{"formula": "AlTiNbO6", "sg": "No. 102", "case": "+1% uniaxial strain along [110]", "xc": "MACE-MPA-0 (machine-learned potential)", "strain energy [meV per atom]": 1.137, "stress along the uniaxial loading direction (positive for tension) [GPa]": 3.393}
{"formula": "indium phosphide", "case": "-1% biaxial strain in the (001) plane", "xc": "PBE", "strain energy [meV per atom]": 1.444, "mean in-plane normal stress in the tension-positive convention [GPa]": -0.874}
{"formula": "InGa3O6", "sg": "Cm", "case": "-2% uniaxial strain along [100]", "xc": "PET-OMat-S+D3(BJ) (machine-learned potential)", "strain energy [meV per atom]": 1.935, "stress along the uniaxial loading direction (positive for tension) [GPa]": -2.754}
{"formula": "NaCl-type terbium nitride", "case": "+1.6% uniaxial strain along [111]", "xc": "PET-OMat-S (machine-learned potential)", "strain energy [meV per atom]": 3.495, "stress along the uniaxial loading direction (positive for tension) [GPa]": 4.580}
{"formula": "Sr2ScTaO6", "sg": "No. 123", "case": "+1.8% shear strain between [110] and [001]", "xc": "PET-OMat-S+D3(BJ) (machine-learned potential)", "strain energy [meV per atom]": 0.941, "τ_shear [GPa]": 1.247}
{"formula": "Hf2Au", "sg": "No. 139", "case": "-2.25% uniaxial strain along [100], other dimensions held", "xc": "PET-OMat-S (machine-learned potential)", "strain energy [meV per atom]": 6.818, "stress along the uniaxial loading direction (positive for tension) [GPa]": -4.824}
{"formula": "WCrB8", "sg": "No. 12", "case": "+3.6% biaxial strain in the (001) plane", "xc": "MACE-MPA-0 (machine-learned potential)", "strain energy [meV per atom]": 37.42, "mean in-plane normal stress in the tension-positive convention [GPa]": 19.49}
{"formula": "Li2TiO3", "sg": "Immm", "case": "+3.38% shear strain between [001] and [100]", "xc": "PBE", "strain energy [meV per atom]": 0.951, "τ_shear [GPa]": 0.966}